DFT results

When YCoC [P42/mmc] is calculated with rMS-RPBEl, the mean density of states in a window of roughly ±0.4 eV centred on E_F is 0.519 states/eV per atom, the spin polarization near E_F is -34.46 % and the maximum atom-resolved spin moment is 0.967 μ_B.